Simulation summary

a-InGaZnO₄ model prepared by cooling at 270 K/ps, In atom (neighbours O at 2.04, 2.08, 2.15, 2.19 and 2.28 Å; nearest metal Ga at 2.93 Å; 3.85 Å from the defect) at interstitial H (charge 0; as H on metal; nearest metals Zn at 1.8 Å, Ga at 2.3 Å, Zn at 2.4 Å, Ga at 2.5 Å and Ga at 3.3 Å) by HSE06 on r²SCAN geometries (remark: a learned potential made the glass; the structure isn't a minimum in HSE06; this method's Ga and In couplings were 30 to 70% too small in two measured radicals; the isotropic part lacks core polarization; this form is never the stable one in HSE06) → isotropic part of the ¹¹⁵In hyperfine tensor 20.6 MHz, principal ¹¹⁵In hyperfine coupling constant of least magnitude 19.4 MHz, principal value of A(¹¹⁵In) with the second-largest magnitude 19.9 MHz, principal ¹¹⁵In hyperfine coupling constant of greatest magnitude 22.5 MHz